{"compound": "MoNb2O6", "space_group": "P2/c", "method": "r2SCAN+U", "single-crystal elastic constant C44 [GPa]": 86.7, "single-crystal elastic constant C55 [GPa]": 109, "single-crystal elastic constant C66 [GPa]": 107, "single-crystal elastic constant C15 [GPa]": 1.3, "single-crystal elastic constant C25 [GPa]": -18.8, "single-crystal elastic constant C35 [GPa]": 17.0}
{"compound": "protactinium tetrabromide (PaBr4)", "space_group": "I41/amd", "method": "r2SCAN+rVV10", "principal component of the electric field gradient at the bromine site [×10²¹ V/m²]": 12.4, "EFG asymmetry parameter η at the Br site": 0.53, "magnitude of the Br quadrupole coupling constant [MHz]": 92.3, "highest pure quadrupole resonance frequency of bromine [MHz]": 48.3}
{"compound": "RuCuSrO6", "space_group": "C2", "method": "r2SCAN", "bulk-to-shear modulus ratio": 2.78, "longitudinal speed of sound [km s⁻¹]": 5.14, "shear sound velocity [km s⁻¹]": 2.53, "vm [km s⁻¹]": 2.84, "θD [K]": 357, "amorphous limit of the lattice thermal conductivity [W m⁻¹ K⁻¹]": 1.0}
{"compound": "ordered Mg0.5Zn0.5WN2", "space_group": "P-3m1", "method": "HSE06", "calculated minimum direct band gap [eV]": 2.64, "calculated Eg (with SOC) [eV]": 1.22, "calculated smallest direct gap including spin–orbit coupling (SOC) [eV]": 2.44}